Simulation summary

[SCAN] KLi2P [R3m] (remark: doubtful: it includes the strain energy of another functional's geometry): ΔHf = -0.66 eV atom⁻¹
[evGW0@r2SCAN] CsRbHCl [R3m], -0.8% (0001) biaxial strain: computed minimum direct energy gap = 6.436 eV
[GGA-PBEsol] LaCoIrGe2 [I-4m2]: mean atomic volume = 17.5 Å3/atom
[MACE-MPA-0 (machine-learned potential)] Ca2HfTaSb4 [P2/m]: mean atomic volume = 27.0 Å3/atom
[rev-vdW-DF2] Hf2TiTe6 [P-3m1]: computed band gap Eg = 0.00 eV
[HISS] SrMgAl4 [P6/mmm]: density of states N(E) averaged over approximately EF ± 0.2 eV = 0.377 states/eV per atom
[HSE] YPtAu2 [P4/mmm]: mean atomic volume = 19.1 Å3/atom
[GGA-PBEsol] HfPd2In [Fm-3m]: mean atomic volume = 17.2 Å3/atom